Calculated properties

When GeBiSbTe4 (I-4m2) (P = 0.5 GPa) is calculated with PBE, the volume change is -1.241 %.

When Sr2HfTiO6 (P4/mmm) (P = 5 GPa) is calculated with PBE, the volume change is -2.825 %.

We ran PBE on InPS4 (I-4) (at 1 GPa) and found that its volume change is -5.184 %.

When InBAsSb (R3m) (at 3 GPa) is calculated with PBEsol, the volume change is -4.178 %.

We ran r2SCAN on Sc2LuAlO6 (P-6m2) (P = 6 GPa) and found that its volume change is -3.104 %.

We ran PBEsol on SnSi7Ge8 (P-4m2) (P = 4 GPa) and found that its volume change is -4.546 %.

When Ga2AlBN4 (P3m1) (P = 8 GPa) is calculated with PBEsol, the volume change is -3.417 %.

When GeSi5N8 (R-3m) (at 6 GPa) is calculated with PBE, the volume change is -2.033 %.